DFT results

| crystal | symmetry | case | method | result |
|---|---|---|---|---|
| Pt2Y | Cmcm, orthorhombic | - | GGA-PBEsol | resistivity at 300 K 11.8 μΩ cm |
| AgCuCs4P2 | C2/m, monoclinic | temperature: 300 | r²SCAN | lattice thermal conductivity in its best direction at 300 K by the Boltzmann equation in r2SCAN 0.75 W/(m K); lattice thermal conductivity in its worst direction at 300 K by the Boltzmann equation in r2SCAN 0.57 W/(m K); ratio of the best direction's lattice thermal conductivity to the worst's at 300 K by the Boltzmann equation in r2SCAN 1.34; mean lattice thermal conductivity with one isotope of each element at 300 K by the Boltzmann equation in r2SCAN 0.65 W/(m K); mean width of the phonons, as a share of their frequency, in r2SCAN at 300 K 5.1 %; share of the lattice thermal conductivity that is tunnelling between modes in r2SCAN at 300 K 19 % |